{"compound": "the reaction SiH4* → SiH3* + H* on Ru(10-15) precovered with 1.8 acac per nm²", "system": "1.69 nm² cell, acac: acetylacetonate", "method": "harmonic transition-state theory on RPBE//rev-vdW-DF2", "remark": "an adsorbed state may be short-lived; it may split as it lands", "log10(k_f/s⁻¹) at 200 °C": 12.9, "log10(k_f/s⁻¹) at 300 °C": 12.9, "log10(k_f/s⁻¹) at 400 °C": 12.9}
{"compound": "amorphous SiOCN containing 11 atomic percent hydrogen (modeled as Si40O40N18C10H14)", "system": "reaction Si-N + CH3OH → Si-OCH3 + H-N of one molecule with one Si-N bond, a single 1.72 Å bond taken as typical, Si under attack has 2 Si–O and 2 Si–N bonds, leaving N bridges 3 Si with angles of 122° and 127° to the attacked bond", "method": "r2SCAN+rVV10", "remark": "this method missed its lab check on reaction energies; the glass is a bond-switching model; other bonds change too; the attacked bond doesn't fully break", "change in Gibbs free energy on reaction at 1 bar per gaseous species and 25 °C [eV]": 1.67, "change in Gibbs free energy on reaction at 1 bar per gaseous species and 400 °C [eV]": 2.44, "change in Gibbs free energy on reaction at 1 bar per gaseous species and 900 °C [eV]": 3.43}